ErBa2PO6 (Fm-3m) / HSE06 hybrid DFT (remark: doubtful: the run may have ended in a false, metastable or unconverged electronic or spin state) / density of states within about 0.2 eV of the Fermi energy 0.715 states/eV per atom / spin polarization near EF -100 %
KSrBiI6 (P312), on the lattice of KCaBiI6 / HSE06 hybrid DFT / calculated minimum direct band gap 3.706 eV
zirconium titanium arsenide (ZrTiAs2) (P-3m1) / PET-OMat-S (machine-learned potential) / E_form -0.86 eV atom⁻¹
Pt2CuIn (I4/mmm) / DFT (PBEsol) / cell volume per atom 15.2 Å^3/atom